crystal & symmetry & case & functional & remark & A_iso(¹⁷⁷Hf) [MHz] & dipolar ¹⁷⁷Hf hyperfine coupling constant T (A∥ = a_iso + 2T) [MHz] \\
\hline
monoclinic hafnium oxide & - & hafnium-site lutetium neighboring copper at an interstitial site (Lu_Hf–Cu_i), charge +1, spin 1/2, about C1 symmetry, nucleus: Hf with 7 O at 2.05 to 2.20 Å and 1 Cu at 2.55 Å, 2.55 Å from the atom with the most spin & PBEsol on HSE06 geometries & hardly checked against measurements for such a metal; the isotropic part lacks core polarization & -5.40 & -0.22 \\
HZO & Pc, No. 7 & hafnium-site yttrium neighboring zirconium-site yttrium (YHf–YZr), polar orthorhombic phase, Hf and Zr in alternate (001) planes, charge -1, spin 1/2, about C1 symmetry, nucleus: Hf with 7 O at 2.06 to 2.22 Å, 2.12 Å from the atom with the most spin & DD-PBE0 on HSE06 geometries & this charge is never the stable one; the isotropic part lacks core polarization & -17.7 & -0.59 \\
HfSiO4 & I41/amd & Si on Hf's site next to Si on Hf's site, charge +1, spin 1/2, about C1 symmetry, nucleus: Hf with 8 O at 2.11 to 2.28 Å, 4.55 Å from the atom with the most spin & HSE06 hybrid DFT & the isotropic part lacks core polarization & -1.27 & 0.05 \\